Calculated properties

A Ga atom (bonded to 4 O at 1.83 to 1.90 Å) (the higher in coupling of 2 such) in amorphous InGaZnO4 of low density (4.75 g/cm³) (defect-free, quenched sample 3) was studied in r²SCAN with semicore states (remark: such values missed their lab check; a learned potential made the glass; the sign means little, as η is near 1), where its ⁷¹Ga quadrupolar coupling constant C_Q equals -19.6 MHz.